First-principles data

Compound; Case; Theory; Remark; ΔE_ads prior to reaction (< 0 when bound) [eV]; E_rxn (product minus isolated reactants) [eV]
Si0.5Ge0.5(100)-(2×1), with one H on each dimer atom; etch step (*Ge)(*Si)(*SiH)Ge(OH) + H2O(g) → (*Ge)(*SiH)Ge(OH)2 + *SiH (H2O breaking the Ge-Si back bond), at the Ge that starts bonded to O at 1.81, Si at 2.40, Si at 2.48 and Ge at 2.45 Å, whose 2.40 Å bond breaks, 1.22 nm² cell; RPBE//r2SCAN+rVV10; "not checked against measurements; one random arrangement of the alloy"; -0.02; 0.71